r2SCAN run on zinc-blende gallium monophosphide, Zn_Ga–O_P pair, in the q = 0 charge state (remark: such values missed their lab check, which had only other elements; one k-point can split like atoms by about 0.3 eV) finished: initial-state Ga 2p core-level binding-energy shift relative to the perfect crystal, averaged over 3 atoms 2.8 Å from the defect center = 0.65 eV, initial-state P 2p core-level binding-energy shift relative to the perfect crystal, averaged over 3 atoms 3.0 Å from the defect center = -0.28 eV, initial-state P 2p core-level binding-energy shift relative to the perfect crystal, averaged over 2 atoms 3.9 Å from the defect center = 0.08 eV, initial-state Ga 2p core-level binding-energy shift relative to the perfect crystal, averaged over 2 atoms 4.0 Å from the defect center = -0.10 eV, initial-state P 2p core-level binding-energy shift relative to the perfect crystal, averaged over 3 atoms 4.8 Å from the defect center = 0.02 eV, initial-state Ga 2p core-level binding-energy shift relative to the perfect crystal, averaged over 3 atoms 4.9 Å from the defect center = -0.07 eV